Experiment gives unstrained SnS (orthorhombic, Pnma) a band gap of 1.09 eV (300 K). SnS (stannous sulfide) in Pnma, #62 (-2% uniaxial strain along [001]) was studied in DFT-PBE, where its theoretical band gap E_g equals 0.53 eV.
ordered Sc0.75Al0.25N in Cmmm, #65 (-1% uniaxial strain along [001]) was studied in DFT-HSE06, where its theoretical band gap E_g equals 1.27 eV.
ZrGeSi4N8 in I-4 was studied in PBE0, where its theoretical band gap E_g equals 4.38 eV.
ZnGa2SiO6 in P4/mmm (on the lattice of ZnIn2SiO6) was studied in DFT-r2SCAN, where its theoretical band gap E_g equals 0.00 eV.